Q: What does PBE+D3 give for arsenic incorporated on the phosphorus sublattice (3-fold site) in Al₅BN₄P₂ (P3m1) (1 in 8)?
A: The density of states within about 0.4 eV of the Fermi energy is 0.105 states/eV per atom.